{"formula": "Hf(NEtMe)4 adsorbed on hydroxylated monoclinic ZrO2(-111), with 4.5 bridging OH per nm²", "case": "coverage 0.75 per nm², intact", "xc": "r²SCAN+rVV10", "remark": "at best metastable, as a reacted form is lower in r2SCAN+rVV10; a bond of the surface opens", "net Bader charge on the adsorbate [e]": 0.04, "vacuum level shift on adsorption [eV]": -0.14}
{"formula": "single Ir adatom on α-cristobalite SiO2(101) with 2.4 OSiMe3 and 2.4 OH per nm²", "case": "unreacted on the surface", "xc": "DFT-PBEsol", "remark": "the same calculation in r2SCAN+rVV10 missed its lab check; may include a change of the surface itself; an atom lies within the surface; rests on an intact structure that is metastable against reacting with the surface", "binding energy against the free atom (positive if bound) [eV]": 2.61}
{"formula": "SiC", "sg": "F-43m", "case": "slip by 1/6[11-2] on (111), in the glide set, beside an intrinsic fault, as in twinning", "xc": "HSE06 on r²SCAN geometries", "remark": "not checked against measurements; the cell has little or no gap", "unstable stacking fault energy (relaxed only along the normal, relative to the perfect crystal) [mJ/m²]": 3138, "fault energy after the whole slip (relaxed only along the normal, relative to the perfect crystal) [mJ/m²]": -10.7}
{"formula": "amorphous indium gallium oxide with an atomic In:Ga ratio of 1:5", "case": "Ga atom (neighbours O at 1.90, 1.92 and 1.92 Å; nearest metal Ga at 3.11 Å; 1.74 Å from the defect) with the most spin in its sphere at an O vacancy (charge +1; the missing O was bonded to 3 Ga; nearest metals Ga at 1.7 Å, Ga at 2.7 Å, Ga at 2.7 Å, Ga at 3.2 Å and Ga at 3.3 Å)", "xc": "HSE06 on r²SCAN geometries", "remark": "a learned potential made the glass; this form is never the stable one in HSE06", "net s spin on the atom (in its PAW sphere) [electrons]": 0.211, "net p spin on the atom (in its PAW sphere) [electrons]": 0.116, "net d spin on the atom (in its PAW sphere) [electrons]": 0.005}
{"formula": "wurtzite ZnO", "sg": "P63mc", "case": "Hf on Zn's site, with the pure elements as reservoirs", "xc": "r²SCAN with HSE06 band edges", "remark": "not checked against measurements", "formation energy with Fermi level in mid gap [eV]": -5.59, "most stable charge with Fermi level in mid gap [e]": 2}
{"formula": "BaSnO₃ crystallized in a perovskite lattice", "case": "(001)-oriented film under -3% biaxial strain, space group I4/mcm, pseudocubic setting with a ≤ b", "xc": "DFT-PBEsol", "remark": "the same calculation in r2SCAN+rVV10 missed its lab check; r2SCAN+rVV10 missed a lab check of how strain shifts anatase's soft mode", "soft-mode frequency along a [cm-1]": 141, "soft-mode frequency along b [cm-1]": 141, "soft-mode frequency along c [cm-1]": 209, "soft-mode share of the ionic permittivity along a": 0.22, "soft-mode share of the ionic permittivity along b": 0.22, "soft-mode share of the ionic permittivity along c": 0.89}
{"formula": "amorphous indium zinc oxide with an atomic In:Zn ratio of 1:3", "case": "Zn atom (neighbours O at 1.92, 1.94 and 1.98 Å; H at 1.68 Å; nearest metal Zn at 2.80 Å; 1.68 Å from the defect) at an O vacancy holding two H (charge +1; as two H on metals; the missing O was bonded to 1 In and 3 Zn; nearest metals Zn at 1.9 Å, Zn at 2.1 Å, Zn at 2.2 Å, In at 2.4 Å and Zn at 3.0 Å)", "xc": "HSE06 on r²SCAN geometries", "remark": "a learned potential made the glass; the structure isn't a minimum in HSE06; the isotropic part lacks core polarization; this form is never the stable one in HSE06", "isotropic ⁶⁷Zn hyperfine coupling [MHz]": -7.6, "principal ⁶⁷Zn hyperfine value (smallest in size) [MHz]": 11.4, "principal ⁶⁷Zn hyperfine value (middle in size) [MHz]": -16.5, "principal ⁶⁷Zn hyperfine value (largest in size) [MHz]": -17.6}
{"formula": "unsaturated Si bond (backing atoms Ge, Ge, Si) in the vicinity of the boundary between HfO₂/SiO₂ and Si₀.₇₅Ge₀.₂₅(001) constrained to the Si in-plane lattice parameter", "case": "0.6 Å into the Si0.75Ge0.25 from interface 4, the lower (001) face of Si0.75Ge0.25 against SiO2, total charge 0, reaction: Si• + HCl → Si-Cl + H", "xc": "LC-ωPBE", "remark": "one path at one site in one model; the released atom ends up bonded, not free; not checked against measurements", "reaction energy (final less initial state) [eV]": -0.24}
{"formula": "unmodified ruthenium (0001)", "case": "ordered monolayer of the carboxylic acid C9H18O2 (R-COOH → RCOO* + ½ H2, R = octyl), coverage 4.54 molecules nm⁻², 2 per surface cell", "xc": "optB88-vdW on rev-vdW-DF2 geometries", "remark": "this kind of calculation missed its lab check; such changes were mostly too negative; noisy by about 0.05 eV", "change in work function on coating [eV]": -1.47}
{"formula": "Mo/N-terminated β-Mo₂N(001) with adsorbed Mo(HI)(NH)I", "xc": "rev-vdW-DF2", "remark": "this method missed its lab check; the program warned about an electronic state; some starts fell apart, so it may be short-lived", "formation energy (against Mo(s), HI(g), NH3(g) and H2(g)) [eV]": -2.35}
{"formula": "gas-phase reaction YCp2(tBu) → YCp2 + tBu", "xc": "a collision-limit estimate on ωB97M(2)//PBE0-D3(BJ)", "remark": "not checked against measurements", "log10 of an upper bound on the high-pressure rate constant in s⁻¹ (200 °C)": -5.9, "log10 of an upper bound on the high-pressure rate constant in s⁻¹ (300 °C)": -1.3, "log10 of an upper bound on the high-pressure rate constant in s⁻¹ (400 °C)": 1.9}
{"formula": "C₂H₂/Mo(321)", "xc": "r²SCAN+rVV10//rev-vdW-DF2", "remark": "the same calculation in rev-vdW-DF2 missed its lab check", "adsorption energy (negative if bound) [eV]": -4.17, "formation energy (against CH4(g) and H2(g)) [eV]": 0.74}
{"formula": "amorphous Ta2N", "xc": "DFT-r2SCAN", "remark": "not checked against measurements; a learned potential made the glass", "density [g/cm³]": 14.87, "rough bulk modulus [GPa]": 240}
{"formula": "C₂CoLu", "sg": "Amm2, #38", "case": "r2SCAN-optimized geometry with lattice parameters a < b < c", "xc": "DFT-r2SCAN", "mean Fermi velocity [×10⁵ m/s]": 2.96}
{"formula": "(Na, F) co-substituted perovskite SrTiO₃ (1 Na on Sr sites and 1 F on O sites per 8 formula units)", "case": "lowest-energy configuration found, relaxed to zero stress, space group Cm", "xc": "r²SCAN+rVV10", "remark": "not checked against measurements", "mean bond length of Sr [Å]": 2.717, "shortest bond of Sr [Å]": 2.559, "effective coordination number of Sr": 11.2, "largest displacement of Sr from its ideal site [Å]": 0.16, "mean bond length of Na [Å]": 2.718, "shortest bond of Na [Å]": 2.405}
{"formula": "aqueous [Cd(C₂H₄NO₂)(H₂O)₄]⁺ ion", "case": "octahedral, singlet, ligand bound by 1 amine N and 1 carboxyl O; ligand, in any protonation state: glycinate", "xc": "B3LYP-D4/C-PCM with no outer waters", "highest harmonic wavenumber [cm-1]": 3830}